First-principles data

## CuV2S4 in Fd-3m, #227
DFT (PBEsol) results
magnetic moment: 0.00 μ_B/atom

## LiSc2O2N in P-3m1, #164
r²SCAN+rVV10 results
magnetic moment: 0.00 μ_B/atom

## CoNi2In5 in C222
DFT (r2SCAN) results
remark: the magnetic order is undecided
magnetic moment: 0.20 μ_B/atom

## ScGaSiO5 in Cc, #9
DFT (r2SCAN) results
magnetic moment: 0.00 μ_B/atom

## YAg3PdO4 in P4/nmm, #129
DFT (r2SCAN) results
magnetic moment: 0.00 μ_B/atom

## CaCuNiTe3 in Pm
DFT (r2SCAN) results
magnetic moment: 0.00 μ_B/atom

## ordered InTe0.5S2.5 in P21/c, #14
r²SCAN+rVV10 results
magnetic moment: 0.00 μ_B/atom

## RuTcO4 in P-421m, #113
SCAN results
magnetic moment: 0.00 μ_B/atom

## Cs4Rb4AuTl6In5 in R-3, #148
r²SCAN+rVV10 results
magnetic moment: 0.00 μ_B/atom

## Li6Mn4TeF12 in I-43m, #217
r²SCAN+U results
magnetic moment: 0.00 μ_B/atom

## SrV2O4Se2 in P-1, #2
DFT (r2SCAN) results
remark: the magnetic order is undecided
magnetic moment: 0.33 μ_B/atom

## PdNbO4 in I41md
DFT (r2SCAN) results
magnetic moment: 0.17 μ_B/atom